{"formula": "Be1 Cu1 Hg1 Te3", "sg": "Imm2, no. 44", "xc": "r²SCAN", "remark": "doubtful: the result may have an error that comes from the set-up or the analysis", "mean distance from the Te site to its first shell of neighbours [Å]": 2.570}
{"formula": "BaCuMnTe3", "sg": "P21/m", "xc": "GGA-PBEsol", "mean distance from the Te site to its first shell of neighbours [Å]": 2.721}
{"formula": "C8H7SbTe2", "sg": "P2_1, no. 4", "xc": "r2SCAN+D3(BJ)", "mean distance from the Te site to its first shell of neighbours [Å]": 2.127}
{"formula": "Ag2 Mg1 Se3 Si1 Te1", "sg": "Cm, no. 8", "xc": "HSE", "mean distance from the Te site to its first shell of neighbours [Å]": 2.508}
{"formula": "C2 N2 Te4", "sg": "P2_1/c, no. 14", "xc": "rVV10", "mean distance from the Te site to its first shell of neighbours [Å]": 2.556}
{"formula": "C7H8N4Te", "sg": "P2_1, no. 4", "xc": "r2SCAN+D3(BJ)", "mean distance from the Te site to its first shell of neighbours [Å]": 2.061}
{"formula": "Bi1 Sc3 Se1 Te5", "sg": "P2_1/m, no. 11", "xc": "r²SCAN", "remark": "doubtful: the result may have an error that comes from the set-up or the analysis", "mean distance from the Te site to its first shell of neighbours [Å]": 3.040}
{"formula": "C7H8Te", "sg": "P2_1, no. 4", "xc": "r2SCAN+D3(BJ)", "mean distance from the Te site to its first shell of neighbours [Å]": 1.667}
{"formula": "C4H7BrINTe2", "sg": "Cc, no. 9", "xc": "HSE", "mean distance from the Te site to its first shell of neighbours [Å]": 2.113}
{"formula": "Bi1 Sb1 Te3", "sg": "C2/m, no. 12", "xc": "HSE06+D3", "mean distance from the Te site to its first shell of neighbours [Å]": 3.085}
{"formula": "Ge1 K2 Pb1 Sn1 Te4", "sg": "Cm, no. 8", "xc": "r²SCAN", "mean distance from the Te site to its first shell of neighbours [Å]": 3.137}
{"formula": "As1 Sb2 Te2", "sg": "C2/m, no. 12", "xc": "r2SCAN+D3(BJ)", "mean distance from the Te site to its first shell of neighbours [Å]": 2.925}
{"formula": "C6H9N3Te2", "sg": "P2_1, no. 4", "xc": "HSE06+D3", "mean distance from the Te site to its first shell of neighbours [Å]": 2.071}
{"formula": "Ba2Cu2Cd2Te5", "sg": "C2/m", "xc": "HSE", "mean distance from the Te site to its first shell of neighbours [Å]": 2.756}